[r2SCAN+rVV10] Ge3Te2Se in P-3m1: hole eff. mass (ab plane) = 0.025 m0, c-axis hole mass m_h,c = 0.026 m0
[r2SCAN+rVV10] AgInSnSe3 in Cmcm: c-axis hole mass m_h,c = 0.33 m0, hole effective mass along [010] = 0.56 m0, hole effective mass along the a axis = 0.94 m0
[r2SCAN] Ag3Sc3TiSe8 in R-3m: hole eff. mass (ab plane) = 0.27 m0, c-axis hole mass m_h,c = 0.89 m0
[r2SCAN+U] NaSrVF6 in P312: c-axis hole mass m_h,c = 41 m0
[r2SCAN] CoSe3Y4 in P2/c: hole effective mass at 6 degrees from the crystallographic a direction = 1.2 m0, hole effective mass along [010] = 1.5 m0, effective hole mass along a direction tilted 6° from the normal to the a–b plane = 2.9 m0
[r2SCAN] F7K3Sn in Cm: effective hole mass along a direction tilted 4° from the normal to the a–b plane = 8.6 m0, hole effective mass along [010] = 17 m0
[r2SCAN] F6NaTeTl in P-31c: hole eff. mass (ab plane) = 1.7 m0, c-axis hole mass m_h,c = 1.0 m0
[r2SCAN] Mg2NbNi3Sb3 in Cc: hole mass 4° off [101] = 0.55 m0, hole effective mass along [010] = 0.77 m0, hole mass 4° off [10−1] = 1.3 m0
[r2SCAN+rVV10] BeRb2Se4Ti in Fddd: hole effective mass along the a axis = 0.58 m0, hole effective mass along [010] = 1.0 m0, c-axis hole mass m_h,c = 11 m0
[r2SCAN+U] ordered inverse spinel Mg2MnO4: hole eff. mass (ab plane) = 6.6 m0, c-axis hole mass m_h,c = 4.5 m0
[r2SCAN] B-type Dy2O7Si2: m_h* (14° from b*) = 7.9 m0, hole effective mass at 13 degrees from the crystallographic a direction = 15 m0
[r2SCAN+rVV10] Fr4CrTe4 in I-42m: hole eff. mass (ab plane) = 8.5 m0, c-axis hole mass m_h,c = 5.1 m0